{"formula": "K2HgCl4", "sg": "C2/m", "case": "(010) surface, 10.4 Å film", "xc": "TASK", "electron affinity [eV]": 3.7}
{"formula": "double perovskite LiLa₂NbO₆ (010) surface", "case": "8.6 Å thick layer", "xc": "HISS", "electron affinity [eV]": 1.5}